Simulation summary

| Formula | Symmetry | Case | Functional | Remark | Result | observed |
|---|---|---|---|---|---|---|
| TiPdGe | P31m | Ta substituting for Ti, 1 in 9 | DFT-LDA | doubtful: it includes the strain energy of another functional's geometry | substitution energy E_sub 0.87 eV | - |
| chalcopyrite ZnGeN2 | - | - | PBEsol+D3 | - | calculated largest eigenvalue gap in the neighborhood of the Fermi level 1.779 eV; calculated E_LUMO − E_HOMO 1.779 eV | ZnGeN2 (Pna21): band gap = 3.4 eV (photoluminescence) |
| orthorhombic lanthanum manganese iridium arsenide La2MnIr4As3 | C222 | - | MS1 | not the ground state | average DOS within approximately ±0.4 eV of the Fermi level 0.509 states/eV per atom; spin polarization near the Fermi level -11.12 %; largest single-site spin moment (m_max) 3.667 Bohr magnetons | - |
| tetragonal Ta-Pd compound TaPd | P4/mmm | - | DFT-LDA | doubtful: it includes the strain energy of another functional's geometry | E_f -0.32 eV/atom | - |
| tetragonal Co-Pt-Ni compound Co2PtNi | I4/mmm | - | EAM (force field) | - | cell volume per atom 11.7 Å3/atom | - |
| monoclinic magnesium yttrium telluride MgY2Te4 (010) | C2/m | 4.3 Å thick film | DFT-LDA | - | EA 4.05 eV | - |
| orthorhombic Cd6SSe5 (100) | Cmmm | 8.4 Å thick film | HSE | - | IP 5.41 eV | - |
| orthorhombic nickel zinc oxide Ni4ZnO5 (001) | Immm | 14.6 Å thick film | GGA-PBEsol | not the ground state; doubtful: the cells may be in different spin or electronic states, so their differences needn't come from the stated change | average DOS within approximately ±0.2 eV of the Fermi level 0.538 states/eV per atom; spin polarization near the Fermi level -46.21 %; largest single-site spin moment (m_max) 1.486 Bohr magnetons | - |
| orthorhombic Mg4SSe3 | Pmn2_1 | As on the S site (As_S), substituted fraction x = 1/8 | HSE | - | a 8.398 Å; unit-cell parameter b 7.261 Å; c-axis length 6.710 Å; ⟨dNN⟩ (dopant site, 4-fold coordination) 2.615 Å; change in cell volume per atom 0.664 % | - |
| Rh5Zn4Si | P4/mmm | (110) surface, 4.2 Å film | EV93 | - | work function 4.18 eV | - |
| trigonal La-Rh-In-Sn compound La3RhIn3Sn2 | P31m | neutral He in an interstitial position (He_i), 27-atom host supercell | r2SCAN+SOC | - | average DOS within approximately ±0.4 eV of the Fermi level 0.422 states/eV per atom | - |
| cubic RbCdF3 | Pm-3m | - | PET-MAD-S 1.6 (machine-learned potential) | - | cell volume per atom 17.1 Å3/atom | - |
| tetragonal Ca-Zr-Zn compound CaZr4Zn5 (110) | P4/mmm | 9.5 Å thick film | GGA-PBEsol | - | surface energy 1.49 J m⁻² | - |
| Ti2CoCu | Fm-3m | Zn substituting for Cu, 1 in 8 | r²SCAN | - | substitution energy E_sub -0.07 eV | - |
| orthorhombic Zr-Au-Ga compound ZrAuGa (001) | Pnma | 11.8 Å thick film | GGA-PBEsol | - | work function 4.09 eV | - |
| K2SBr5Cl | I4mm | - | HSE | doubtful | mh* (harmonic average over directions) 1.508 m₀ | - |